Computed values

## MgLaIrGe2 (I-4m2), +3.6% uniaxial strain along [001], other dimensions held
PET-MAD-S 1.6 (machine-learned potential) results
E(ε) − E(0): 8.958 meV atom⁻¹
uniaxial tensile stress (negative in compression): 3.875 GPa

## trigonal In3GaSe4 (#156), -2.4% [11-20] uniaxial strain
PET-OMat-S+D3(BJ) (machine-learned potential) results
E(ε) − E(0): 3.121 meV atom⁻¹
uniaxial tensile stress (negative in compression): -1.506 GPa

## tetragonal CoSn4 (#125), ε_biax = -0.5% in the (001) plane
PET-MAD-S 1.6 (machine-learned potential) results
E(ε) − E(0): 0.624 meV atom⁻¹
average in-plane stress (σxx + σyy)/2 (tensile > 0): -0.886 GPa

## monoclinic TaNb10 (#12), ε_biax = +1% in the (001) plane
PET-OMat-S (machine-learned potential) results
E(ε) − E(0): 1.033 meV atom⁻¹
average in-plane stress (σxx + σyy)/2 (tensile > 0): 0.911 GPa

## InGaP2 (P3m1), -1.5% biaxial strain in the (0001) plane
MACE-MPA-0 (machine-learned potential) results
E(ε) − E(0): 4.894 meV atom⁻¹
average in-plane stress (σxx + σyy)/2 (tensile > 0): -2.240 GPa

## tetragonal In2SnS (#122), ε_biax = +3% in the (001) plane
WC results
E(ε) − E(0): 7.533 meV atom⁻¹
average in-plane stress (σxx + σyy)/2 (tensile > 0): 1.242 GPa

## V3B4 (Immm), +3% shear strain between [001] and [010]
PET-MAD-S 1.6 (machine-learned potential) results
E(ε) − E(0): 5.304 meV atom⁻¹
shear stress τ: 6.812 GPa

## monoclinic ZrTi2VC4 (#12), biaxially strained by -3.6% in the (001) plane, cell otherwise fixed
DFT-PBEsol results
E(ε) − E(0): 61.77 meV atom⁻¹
average in-plane stress (σxx + σyy)/2 (tensile > 0): -28.75 GPa

## tetragonal Ru4Cu (#87), strained +1.8% in shear between [100] and [001]
MACE-MPA-0 (machine-learned potential) results
E(ε) − E(0): 2.322 meV atom⁻¹
shear stress τ: 3.049 GPa

## Ti5Al11 (P4mm), +3.6% uniaxial strain along [110]
MACE-MPA-0 (machine-learned potential) results
E(ε) − E(0): 11.88 meV atom⁻¹
uniaxial tensile stress (negative in compression): 6.320 GPa

## rhombohedral Na2AgTlF6 (#146), ε_biax = -1% in the (11-20) plane
DFT-PBEsol results
E(ε) − E(0): 0.580 meV atom⁻¹
average in-plane stress (σxx + σyy)/2 (tensile > 0): -0.476 GPa

## rhombohedral AuCuBr6 (#148), biaxially strained by -3% in the (0001) plane, cell otherwise fixed
PET-OMat-S (machine-learned potential) results
E(ε) − E(0): 6.288 meV atom⁻¹
average in-plane stress (σxx + σyy)/2 (tensile > 0): -1.248 GPa